C14H9CuN6S (#40) by r²SCAN+rVV10 -> hole mass (along b) 1.3 m_e, hole mass (along c) 1.4 m_e
Na2SrP2S6·8H2O (#15) by r²SCAN+rVV10 -> hole mass (at 2° from [101]) 5.8 m_e, hole mass (at 5° from [10−1]) 15 m_e, hole mass (along b) 17 m_e
YDy2Cs3Te6 (#12) by r²SCAN+rVV10 -> hole mass (along b) 0.38 m_e, hole mass (along a) 0.38 m_e, hole mass (normal to the ab plane) 2.7 m_e
WNbKO6 (#46) by r2SCAN -> hole mass (along a) 1.8 m_e, hole mass (along b) 6.4 m_e, hole mass (along c) 14 m_e